Calculated properties

formula; symmetry; system; theory; remark; result
CH₃NCH₂* → CH₂NCH₂* + H* on the Al-terminated Ni₂Al₃(10-11) surface; -; -; harmonic transition-state theory on rev-vdW-DF2; this method missed its lab check on barriers; "decadic logarithm of the forward rate coefficient in s⁻¹ at 200 °C 6.0; decadic logarithm of the forward rate coefficient in s⁻¹ at 300 °C 7.2; decadic logarithm of the forward rate coefficient in s⁻¹ at 400 °C 8.1; log10 of the reverse reaction rate per site in s⁻¹ at unit coverages and 300 °C 8.0; log10 of the reactive sticking probability at 300 °C 0.0"
interstitial O at the asymmetric 35.4° grain boundary (1 -4 1)/(-11 -4 5) (Σ27) in bcc W; -; site ranked 80 of 88 from the most stable by a learned potential, 0.78 solute atoms per nm²; DFT (PBEsol); "not checked against measurements; it moved off that site as it relaxed"; segregation energy, E_seg = E(segregated) − E(most stable site in bulk W) -0.94 eV
the reaction Co(CO)4* → Co(CO)3* + CO* on Si-terminated CoSi2(111) precovered with 2.7 N(CH3)2 per nm²; -; 1.12 nm² cell; harmonic transition-state theory on rev-vdW-DF2; "this method missed its lab check on clean surfaces' barriers; may be too fast, as any rise to the separated fragments isn't counted"; "decadic logarithm of the forward rate coefficient in s⁻¹ at 200 °C 8.8; decadic logarithm of the forward rate coefficient in s⁻¹ at 300 °C 9.4; decadic logarithm of the forward rate coefficient in s⁻¹ at 400 °C 9.9; log10(reaction probability per collision from the gas) at 300 °C, site blocking by the layer ignored 0.0"
amorphous In-Ga-Zn-O (In:Ga:Zn = 5:1:6); -; "O atom (bonded to 2 In and 2 Zn; 3.08 Å from the defect) at an O vacancy holding one H (charge +1; as H on metal; the missing O was bonded to 2 In and 2 Zn; nearest metals In at 1.8 Å, In at 2.1 Å, Zn at 2.4 Å, Zn at 2.7 Å and Zn at 2.9 Å)"; DFT (r2SCAN); "not checked against measurements; a learned potential made the glass; includes a lasting rearrangement of the glass; without the cell's charged background, about 0.2 eV higher per unit of positive charge; with the core hole its sign may differ"; "initial-state oxygen 1s core-electron binding energy minus its mean value in the film without defects 0.07 eV; initial-state chemical shift of the O 1s XPS binding energy from the same atom's defect-free value 0.04 eV"
OH⁻-driven aqueous cleavage of the Si-N bond in the Si-rich SiN_x model cluster Si(SiH₃)₂(NH₂)-NHSiH₃; -; 1 M etchant, 3 more waters treated explicitly, associative channel; ωB97M-V/C-PCM//B3LYP-D4; this method missed its lab check; "ΔG(separated reactants → adduct IM3) at 25 °C 11.5 kJ/mol; G_rel of the 4th intermediate (adduct, 25 °C, separated reactants as reference) 40.6 kJ/mol; Gibbs energy of the fifth transition state relative to the separated reactants (2 Si-N bonds break and H transfer, 25 °C) 41.8 kJ/mol; G_rel of the product complex (25 °C, reference: infinitely separated reactants) -24.6 kJ/mol"
dissociation of adsorbed CHNH into adsorbed HCN and H on Pt(111); -; -; harmonic transition-state theory on optB88-vdW//rev-vdW-DF2; the same calculation in rev-vdW-DF2 missed its lab check on barriers; "decadic logarithm of the forward rate coefficient in s⁻¹ at 200 °C 0.6; decadic logarithm of the forward rate coefficient in s⁻¹ at 300 °C 2.8; decadic logarithm of the forward rate coefficient in s⁻¹ at 400 °C 4.4; log10 of the reverse reaction rate per site in s⁻¹ at unit coverages and 300 °C 5.5"
quartz (SiO₂); #154; Hg(Si), q = +1, S = 3/2, approximately C1 symmetry; hybrid DFT (HSE06); "a lower, rearranged state exists; the ground state is unsure"; "total spin population on the Hg atoms 0.09 electrons; total spin population on the O atoms 2.93 electrons; total spin population on the Si atoms -0.02 electrons"
layered Al-doped Pca2₁ ZrO₂, Al on 6.25% of cation sites filling adjacent cation planes ⊥ b in turn, with compensating vacancies on 1.56% of O sites; -; unstressed, Zr₃₀Al₂O₆₃ simulation cell, polarization switching of 32 f.u. along the lowest unconstrained path identified; DFT-LDA; not checked against measurements; switching barrier Eb 4.6 meV per formula unit
a shorted capacitor of polar (Pca21) HfO2 (001) between Mo(110) electrodes; -; 10 cation planes thick, bcc Mo strained to fit the film, abrupt single-domain model, polarization counted from cubic fluorite, at the interface that the polarization points toward; r2SCAN+rVV10; not checked against measurements; "height of the first electrode layer above the film's outermost cations 2.58 Å; out-of-plane buckling of the electrode's atomic layer adjacent to the film 0.39 Å; QTAIM charge per unit area on the closer half of the electrode -0.23 e/nm²; average net Bader charge of the outermost O in the film -1.26 e; maximum O–cation rumpling at the film's termination (positive for O outward) 0.85 Å"
Al(dmap)I2 adsorbed on Al-terminated NiAl(100); -; dmap: 1-dimethylamino-2-propoxide; rev-vdW-DF2; "this method missed its lab check; some starts fell apart, so it may be short-lived"; "adsorption energy ΔE_ads (exothermic negative) -2.94 eV; E_form (ref. Al(s), CH₄(g), H₂O(g), NH₃(g), HI(g), H₂(g)) -2.15 eV"
bond-breaking attack by aqueous HF, with H₃O⁺ present, on the Zr–O bond of the Zr-silicate model cluster ZrF₃–OSi(OH)₃; -; microsolvated by 3 additional H2O, c(preassociated etchant) = 1 mol/L, entering ligand first adds to the metal center; LC-ωPBE-D3(BJ)/SMD//B3LYP-D4; "this method missed its lab check; the metal has fewer neighbors than in many solids, so may react far more easily than its film; the metal may hold too few waters; ωB97M-V's barriers on metals are below measured ones; forms with a further bridge, which can be much lower, were left out"; "maximum Gibbs energy rise from the reactants or any minimum to a later transition state at 25 °C 35.7 kJ/mol; log10 of the per-bond transition state theory rate in s⁻¹ at 25 °C with 1 M preformed etchant complex 6.5"
a-Ga-Zn-O (cation ratio Ga:Zn = 1:2); -; "O atom (bonded to 2 Ga and 1 Zn; 2.78 Å from the defect) at an O vacancy (charge 0; the missing O was bonded to 1 Ga and 3 Zn; nearest metals Zn at 1.7 Å, Zn at 1.8 Å, Zn at 1.9 Å, Ga at 3.0 Å and Zn at 3.2 Å)"; LAK on r2SCAN geometries; "such values missed their lab check; a learned potential made the glass; includes a lasting rearrangement of the glass; the sign means little, as η is near 1"; nuclear quadrupole coupling constant C_Q of ¹⁷O 4.78 MHz
bare (0001)-oriented ruthenium surface; -; "C atom (bonded to H, 2 C and Ru; one of 5 alike) of intact adsorbed Ru(EtCp)2, surface coverage 0.99 nm⁻²"; r2SCAN ΔSCF on r2SCAN+rVV10 geometries; "not checked against measurements; at best metastable, as a reacted form is lower"; initial-state part of the C 1s shift (relative to C bonded to H, 2 C and Ru in gaseous Ru(EtCp)2, a mean over 5 such atoms, after adding the adsorbate-free surface's work function) 2.10 eV
wurtzite GaN; -; Mg(Ga)-V(Ga), μ_tot(q = +2) = 2 μB, μ_tot(q = +1) = 1 μB; DFT (r2SCAN); "the same atoms are lower as another defect; one charge would lose its carrier to a band; such barriers missed their lab check, and real ones can be far lower"; height of the crossing point above the initial-state minimum in the configuration coordinate diagram, hole capture at q = +1 0.15 eV
θ-TaN(0001), with a full layer of NH in the places of the next N; -; "Ta atom (in Cl3Ta; bonded to 3 Cl, and to 3 N of the surface) of the adsorbed product of the step N-TaCl4* + H → N-TaCl3* + HCl (earlier: TaCl5 binds at N-H and loses Cl as HCl), coverage 1.12 per nm²"; r2SCAN ΔSCF on r2SCAN+rVV10 geometries; "not checked against measurements; an idealized termination; the program warned about the relaxation's electronic state; the slab is probably too thin, so it may be 0.4 eV off; the product may have lower forms; less sure for a transition metal in a compound"; "XPS chemical shift of Ta 4f7/2 vs. Ta bonded to 5 Cl in TaCl₅(g) (adsorbate-free surface work function added) -6.42 eV; tantalum 4f7/2 chemical shift (initial-state part, relative to tantalum bonded to 5 Cl in TaCl₅ vapour, after adding the work function of the surface without adsorbates) -3.70 eV; final-state (FS) term of the Ta 4f7/2 CLS (ref. Ta bound to 5 Cl in TaCl₅ gas, adsorbate-free surface WF added) -2.72 eV"
Ga₂O₃ with an amorphous structure; -; "O atom (neighbours Ga at 1.85 Å (which has 4 O), Ga at 1.85 Å (4 O), Ga at 1.92 Å (3 O); 3.68 Å from the defect) at an O vacancy holding one H (charge 0; as H on metal; the missing O was bonded to 3 Ga; nearest metals Ga at 1.8 Å, Ga at 2.3 Å, Ga at 2.8 Å, Ga at 3.1 Å and Ga at 3.6 Å)"; LAK on r2SCAN geometries; "a learned potential made the glass; this form is never the stable one in HSE06"; "s-channel spin population in the atom's projector augmented-wave sphere 0.018 electrons; p component of the local spin magnetization in the PAW sphere 0.053 electrons"